First-principles data

When an O atom (bonded to 2 In, 1 Ga and 1 Zn; 3.59 Å from the defect) at interstitial H (charge +1; as a hydroxyl; nearest metals Zn at 2.4 Å, Ga at 2.5 Å, In at 2.7 Å, Zn at 2.8 Å and Zn at 2.9 Å) in amorphous In-Ga-Zn-O (In:Ga:Zn = 1:2:1) is calculated with HSE06 on r2SCAN geometries (remark: such values missed their lab check; a learned potential made the glass), the oxygen-17 quadrupolar coupling C_Q is -3.59 MHz.
We ran DFT-r2SCAN on an O atom (bonded to 1 In, 1 Ga and 1 Zn; 2.85 Å from the defect) at an O vacancy with one H 2.7 Å away (charge -1; as H on metal; the missing O was bonded to 2 In and 2 Zn; the metals nearest to the vacant site are In at 1.7 Å, Zn at 1.9 Å, In at 2.0 Å, Zn at 2.7 Å and Ga at 3.6 Å) in amorphous In-Ga-Zn-O (In:Ga:Zn = 5:1:6) (remark: such values missed their lab check; a learned potential made the glass; it may ionize in a larger cell; metals trap two of the electrons, and in HSE06 such forms are almost never as stable as charge +1; the sign means little, as η is near 1) and found that its oxygen-17 quadrupolar coupling C_Q is 5.14 MHz and its electric field gradient asymmetry parameter is 0.98.